Simulation summary

HfZrSc2Ga4Sb4 (I4mm) was studied in LDA (remark: doubtful: it includes the strain energy of another functional's geometry), where its energy of mixing from HfSc3Ga4Sb4 and HfZr3Ga4Sb4 in the I4mm structure equals 15.97 meV/atom.